DFT results

crystal & symmetry & functional & result \\
\hline
Ba2CuAl7 & P-4m2 & r2SCAN meta-GGA & absorption of a small sphere in water (400 to 700 nm) 12 μm²/μm³; absorption of a small sphere in water (700 to 1350 nm) 5.5 μm²/μm³ \\
La2IrIn & Cmcm & r2SCAN meta-GGA & permittivity at 633 nm (ε1) -0.78; permittivity at 633 nm (ε2) 13 \\